Q: What does PET-MAD-S 1.6 (machine-learned potential) give for Zn5MgS3Se3 (P3m1, #156)?
A: The compression modulus is 65 GPa.

Task: estimate the PET-OMat-S (machine-learned potential) result for Te2MoO9 (P4/mmm, #123).
Answer: compression modulus 158 GPa

Task: estimate the PET-OMat-S+D3(BJ) (machine-learned potential) result for AlIn3NSb3 (R3m) (remark: doubtful: the cell is unstable against strain in DFT).
Answer: compression modulus 49 GPa

Task: estimate the MACE-MPA-0 (machine-learned potential) result for CuCo4Ru (C2/m, #12).
Answer: compression modulus 192 GPa

Task: estimate the PBEsol result for α-quartz silicon(IV) oxide (P3221, #154).
Answer: compression modulus 32 GPa
In experiments on SiO2 (P3221), the bulk modulus is 36.4 GPa (quartz).

Task: estimate the PET-MAD-S 1.6 (machine-learned potential) result for Zr2HfCN2 (I4/mmm).
Answer: compression modulus 210 GPa

Task: estimate the SevenNet-0 (machine-learned potential) result for Ag2BaO2 (P-3m1, #164) (remark: doubtful: it relaxed to a cell whose proportions differ from the given one's by over 8%).
Answer: compression modulus 70 GPa

Task: estimate the PET-OMAD-S (machine-learned potential) result for MoWO4 (Cmmm).
Answer: compression modulus 277 GPa

Q: What does PBEsol give for 4H-metallic silver?
A: The compression modulus is 118 GPa.
In experiments on Ag (fcc, Fm-3m), the bulk modulus is 100.7 GPa.

Q: What does PBEsol give for ordered In0.5Ga0.25Al0.25Sb (P3m1, #156)?
A: The compression modulus is 45 GPa.

Q: What does PBEsol give for elemental tin (P63/mmc, #194)?
A: The compression modulus is 42 GPa.
In experiments on Sn (I41/amd), the bulk modulus is 53 GPa.

Q: What does PBE give for elemental manganese (Im-3m, #229) (remark: not the ground state)?
A: The compression modulus is 252 GPa.
Measurements on Mn (I-43m) find a bulk modulus of 118 GPa (293 K).